## Nb3Mo3SnGe (R3)
r²SCAN results
bulk modulus: 210 GPa